## pristine GaAs(001) c(4×4)β, reaction 2 As (top layer) → As2(g) + a dimer vacancy (desorption of a group V dimer) at the two atoms of one dimer (bare As and bare As), the block's central dimer, A_cell = 1.28 nm²
HSE06-D3(BJ)//r²SCAN+rVV10 results
remark: not checked against measurements; for the first to leave a perfect terrace; no saddle was found
activation energy barrier (Ea): 5.25 eV

## clean germanium (001) surface with a 2×1 reconstruction, reaction P (adatom) + Ge (top layer) → P (top layer) + Ge (adatom) (incorporation of an adatom), 2.56 nm² surface cell
HSE06-D3(BJ)//r²SCAN+rVV10 results
remark: not checked against measurements
energy change on incorporation (negative if favorable): -0.25 eV

## gas-phase reaction SiMe3(OMe) → SiMe3 + OMe
r²SCAN-D4//PBE0-D3(BJ) results
remark: not checked against measurements
bond dissociation enthalpy at 298 K: 455.4 kJ/mol

## (2×1) Si0.5Ge0.5(100) with one chlorine atom chemisorbed on each atom of the surface dimers, etch step (*Ge)2(*SiCl)GeCl + Cl2(g) → (*Ge)2GeCl2 + *SiCl2 (Cl2 breaking the Ge-Si dimer bond), germanium atom with starting bonds of 2.16 Å to chlorine, 2.44 and 2.45 Å to germanium and 2.47 Å to silicon, losing the 2.47 Å bond, 1.22 nm² simulation cell
HSE06-D3(BJ)//r²SCAN+rVV10 results
remark: not checked against measurements; one random arrangement of the alloy
adsorption energy of the pre-reaction complex (negative if exothermic): -0.20 eV
energy change on forming the product from the separated reactants: -1.62 eV
ΔEr for the best of the sites examined (separated reactants to product): -1.72 eV

## Ta4N3 [I4/mmm], vacancy-mediated migration of W, atomically ordered alloy, impurity substituting for tantalum and paired with a vacant tantalum site
PBEsol on r²SCAN geometries results
remark: not checked against measurements; a lower path may be missing; activation energies built on it missed their lab check
Em in the (001) plane: 4.08 eV
Em (3D), upper bound: 5.33 eV
energy of the highest solute–vacancy exchange transition state above the lowest-energy solute–vacancy pair: 3.70 eV

## gaseous AlMe2(CH2tBu), name: dimethyl(neopentyl)aluminium
B2GP-PLYP-D3(BJ)//ωB97X-D3(BJ) results
ionization energy without geometry relaxation: 9.07 eV
adiabatic IP: 8.16 eV

## low-density amorphous structure of InGaZnO4 at 4.75 grams per cubic centimetre, O atom (neighbours Ga at 1.83 Å (which has 3 O), Ga at 1.91 Å (4 O), In at 2.17 Å (5 O); 3.24 Å from the defect) at an O vacancy (charge +1; the missing O was bonded to 1 In and 1 Ga; nearest metals Ga at 1.9 Å, In at 1.9 Å, In at 3.2 Å, Zn at 3.5 Å and Zn at 3.9 Å)
r2SCAN results
remark: not checked against measurements; a learned potential made the glass; this form is never the stable one in HSE06
one-third of the trace of the ¹⁷O hyperfine tensor: -41.7 MHz
¹⁷O hyperfine coupling Axx (smallest-magnitude principal value): -30.0 MHz
¹⁷O hyperfine principal value (intermediate in magnitude): -30.7 MHz
oxygen-17 principal hyperfine parameter A of largest magnitude: -64.3 MHz

## bare Ru(0001), ordered monolayer of the amine C4H11N (R-NH2 → RNH2*, R = butyl)
r²SCAN+rVV10 on rev-vdW-DF2 geometries results
remark: this kind of calculation missed its lab check
grafting density giving the lowest per-molecule energy (of 3.97, 4.54 and 5.29): 3.97 molecules/nm²

## amorphous In-Ga-Zn oxide (In:Ga:Zn = 2:2:1), O atom (bonded to 2 Ga and 1 Zn at 1.85 to 2.05 Å), defect-free, quenched sample 1
HSE06 on r²SCAN geometries results
remark: such values missed their lab check; a learned potential made the glass
NQCC C_Q for ¹⁷O: 4.47 MHz

## one Ta atom on free-standing monolayer 1T-PtSe2 with two Se vacancies, one in each face and as close as they can be
HSE06+rVV10 on r²SCAN+rVV10 geometries results
remark: not checked against measurements; a trap on the path costs more to leave
energy barrier for passing through the monolayer from the landing site: 0.94 eV

## aqueous-phase [MoOF2(OH)(H2O)2], distorted octahedral geometry, doublet spin state
B3LYP-D4/C-PCM with no outer waters results
remark: a structure keeps a stray imaginary mode
length of the shortest Mo–F bond: 1.927 Å
maximum bond length r_max(Mo–F): 1.963 Å
bond distance between molybdenum and the oxo oxygen: 1.676 Å
r(Mo-OH): 1.941 Å
shortest bond distance between molybdenum and an aqua ligand: 2.151 Å
longest Mo–OH2 bond length: 2.391 Å

## InGaZnO4 (R3m) with Nb on 25% of the Zn sites (3.1×10²¹ cm⁻³), crystal with Ga and Zn in separate layers, periodic array of neutral dopants, at the undoped r2SCAN lattice, no spin-orbit coupling
HSE06 on r²SCAN geometries results
remark: not checked against measurements
Fermi level position above the CBM (pristine host, same electron density, compensating jellium): 2.116 eV

## CH3 adsorbed on the Pt(111) surface
rev-vdW-DF2 results
ΔE_ZPE upon adsorption: 0.16 eV
adsorbate net charge from Bader charge analysis: 0.01 e
work-function difference between the surface with and without the adsorbate, one adsorbate per 1.29 nm²: -0.24 eV
highest adsorbate normal-mode frequency (harmonic approximation): 3045 cm⁻¹

## CoSi2 [Fm-3m], Ir on Co's site
RPBE + defect scattering theory results
remark: not checked against measurements
residual resistivity per atomic percent in the dilute limit: 2.81 μΩ cm per at.%

## EI fragmentation Sn(NH2)2 + e⁻ → [NH2]⁺ + Sn(NH2) + 2e⁻ (gas phase)
ωB97M-V//ωB97X-D3(BJ) results
remark: not checked against measurements
thermochemical threshold at 0 K: 14.33 eV

## NbCp adsorbed on Si-terminated NbSi2(10-12)
rev-vdW-DF2 results
d_min(Nb–Si), adsorbate Nb to surface Si: 2.57 Å
minimum Nb-Nb bond length between adsorbate and surface: 3.19 Å
maximum Nb-C bond length within the adsorbate: 2.44 Å
longest C-C bond length in the adsorbate: 1.43 Å

## tetragonal P42/nmc phase of ZrO2 with 12.5% Ge on cation sites, the dopants filling neighbouring cation planes one after another, planes normal to the polar phase's c axis, σ = 0, Zr28Ge4O64 supercell
LDA results
remark: not checked against measurements
⟨ε∞⟩: 5.44

## amorphous In-Ga oxide (In:Ga = 2:1), O atom (bonded to 2 In and 1 Ga; 2.69 Å from the defect) at interstitial H (charge -1; as H on metal; nearest metals Ga at 1.5 Å, Ga at 2.6 Å, Ga at 2.9 Å, In at 2.9 Å and In at 3.3 Å)
LAK on r²SCAN geometries results
remark: such values missed their lab check; a learned potential made the glass; usually not the lowest form at this charge; includes a lasting rearrangement of the glass
NQCC C_Q for ¹⁷O: 5.32 MHz

## TeOCl⁻ formation by electron attachment to gas-phase TeO2Cl with loss of a neutral oxygen atom
r²SCAN-D4//ωB97X-D3(BJ) results
remark: not checked against measurements; a ground state's spin is unsure
thermochemical threshold at 0 K: 0.48 eV

## amorphous Si3N4 film surface with NH2 and NH site densities of 4.3 and 4.3 nm⁻², respectively, reaction N-H* + WOCl4 → N-WOCl3* + HCl, 1.16 nm² surface unit cell, gas-phase pressure of 10 Pa
transition-state theory on optB88-vdW//r²SCAN+rVV10 results
remark: r2SCAN+rVV10 missed its lab check on sticking probabilities; its edge-sharing tetrahedra may be unusually reactive; one patch of a glass that a learned potential made; the saddle may be that of another motion; the slab has a lower form
log10 kr (reverse reaction, kr in s⁻¹) at 250 °C: 12.2
log10 of the reaction probability per surface collision at 250 °C: 0.0

## Co [P6_3/mmc], cleavage fracture on a (0001) plane decorated with In_Co substitutional defects, 4.78 In atoms/nm² (1 per 4 primitive surface cells), charge-neutral supercell, cleaved between atomic layers 1.98 Å apart
r²SCAN on rescaled PBEsol geometries results
remark: not checked against measurements
change in work of separation per In solute atom vs. the undoped crystal, without surface relaxation: -1.35 eV
σ_max of the rigid traction–separation curve (estimated at the PBEsol peak position): 26.5 GPa
relative change in peak traction with respect to the pure crystal, estimated at the PBEsol peak opening: -23.8 %

## wurtzite AlN with Sb on 25% of the cation sites, stress-free, one quasi-random Al36Sb12N48 cell
r2SCAN results
remark: not checked against measurements
a lattice parameter: 3.257 Å
cell length c: 5.177 Å

## gaseous BiMe2, name: dimethylbismuth
ωB97X-D3(BJ) results
Bi–C distance (center to ligand): 2.240 Å
C–Bi–C angle: 92 °

## La_Al substitutional defect in an Mo(110)/amorphous Al2O3/Mo(110) metal-insulator-metal stack, 2.7 Å from the outermost electrode plane at interface 1, site bonded to 4 O, 8.9×10¹³ cm⁻²
r2SCAN results
remark: one site in one model; includes a wider rearrangement of the stack; only its sign was checked against measurements
electron Schottky barrier shift (positive if the effective work function rises): 0.15 eV

## Ir [Fm-3m], Se_Ir at the ISF on the (111) plane
r2SCAN results
net atomic charge of Se from Bader analysis, site nearest the fault plane: 0.16 e
nearest-neighbor distance of Se on the site nearest the fault plane: 2.533 Å
Bader charge of Se far from the fault: 0.14 e
shortest bond length of Se in the bulk-like region away from the fault: 2.745 Å
relaxation volume at a bulk-like site far from the fault plane: 3.1 Å3

## N-bonded Hi⁺ at the (21-30) 180° domain wall in w-GaN, IDB* inversion domain boundary, kinks every 2½ unit cells, wall step by motion of these kinks, defect charge +1, 1 defect per 87 Å² of wall
HSE06 on r²SCAN+rVV10 geometries results
remark: not checked against measurements; uncorrected for its images' field, which can attract the wall
energy barrier for the DW to step through the point defect, easy direction of motion: 0.799 eV
Ea for the wall step through the defect, harder direction: 0.803 eV
ΔE_barrier for the DW to pass the defect, overall, easier direction: 1.721 eV
overall migration barrier of the domain wall past the defect in the harder direction: 1.790 eV

## α-cristobalite SiO2(101) with single silanols (one OH per surface Si) at 4.9 per nm², reaction OH* + CF3COOH → O2CCF3* + H2O (surface group's replacement), 1.63 nm² surface cell
ωB97M-V//r²SCAN+rVV10 with a CCSD(T) cluster correction results
remark: not checked against measurements; a higher saddle may lie on the way; the saddle covers only a later part of the step
energy barrier measured from the adsorbed state: 1.08 eV
ETS relative to separated reactants: 0.24 eV
reverse activation energy from the adsorbed products: 0.70 eV

## free pair of neutral niobium and iridium atoms, lowest-lying state found, classical elastic scattering, repulsive part of the interaction, vs. relative kinetic energy
scalar-relativistic PBE0 results
remark: not checked against measurements
σMT(E = 100 eV): 4.78 Å²
σMT(E = 300 eV): 3.27 Å²
σMT(E = 1000 eV): 1.95 Å²
σMT(E = 3000 eV): 1.09 Å²

## face-centered cubic Rh, at the r2SCAN equilibrium geometry
LAK results
ballistic conductance per unit area across the (001) plane: 2.40 ×10¹⁵ S/m²
ballistic conductance per unit area across the (110) plane: 2.34 ×10¹⁵ S/m²
ballistic conductance per unit area across the (111) plane: 2.23 ×10¹⁵ S/m²

## the (-203) twin boundary in β-Ga2O3
r2SCAN results
remark: may depend on the cell's size
distance from the centre of the largest interstitial void to the nearest atomic nucleus: 2.16 Å

## the gas-phase dissociative electron attachment e⁻ + MoO2(NMe2) → MoO2⁻ + NMe2
r²SCAN-D4//ωB97X-D3(BJ) results
remark: not checked against measurements
thermochemical threshold at 0 K: 1.81 eV

## CuAl2 [I4/mcm], diffusion of interstitial O, highest saddle point on the [001] migration path, O adjacent to 3 Al
r2SCAN results
lower local-mode energy ħω_⊥ of oxygen transverse to the path (frozen host): 43 meV
energy ħω of the higher of the two O modes transverse to the diffusion path (frozen lattice): 89 meV